| crystal | space group | functional | cell volume per atom [Å³/atom] |
|---|---|---|---|
| ZnRhIn₂ | P4/mmm, No. 123 | SevenNet-0 (machine-learned potential) | 18.2 |